Calculated properties

## initially bare Ge(100), with buckled dimers (p(2×2)), then modified (added F: 6.3 per nm²), recoil ejection of GeF from the surface, kick along the outward normal to the group GeF as a whole, which has 3 Ge-Ge bonds to the surface and whose Ge lies 1.64 Å below the highest atom, 1.28 nm² cell at 0 K
HSE06 on r2SCAN geometries results
remark: the same calculation in r2SCAN missed its lab check on differences between elements' cohesive energies
energy to remove a neutral GeF fragment to infinity without any relaxation: 4.78 eV

## non-crystalline In-Zn oxide of metal composition In:Zn = 1:2, O atom (bonded to 2 In and 2 Zn at 1.92 to 2.26 Å), defect-free, quenched sample 6
r2SCAN with semicore states results
remark: such values missed their lab check; a learned potential made the glass
¹⁷O quadrupolar coupling constant C_Q: 2.29 MHz

## gas-phase dissociative ionization e⁻ + TeMe(NHtBu) → TeMe⁺ + NHtBu + 2 e⁻
B2GP-PLYP-D3(BJ)//ωB97X-D3(BJ) results
remark: not checked against measurements
thermochemical threshold at 0 K: 10.33 eV

## non-crystalline In-Ga oxide of metal composition In:Ga = 1:2, O atom (bonded to 1 In and 2 Ga; 3.14 Å from the defect) at interstitial H (charge +1; as a hydroxyl; nearest metals Ga at 2.6 Å, Ga at 2.6 Å, Ga at 2.7 Å, Ga at 3.1 Å and In at 3.3 Å)
r²SCAN results
remark: not checked against measurements; a learned potential made the glass; includes a lasting rearrangement of the glass; without the cell's charged background, about 0.2 eV higher per unit of positive charge; with the core hole its sign may differ
initial-state oxygen 1s core-electron binding energy minus its mean value in the film without defects: -0.60 eV
initial-state ΔBE(O 1s) vs. the same atom without the defect: 0.26 eV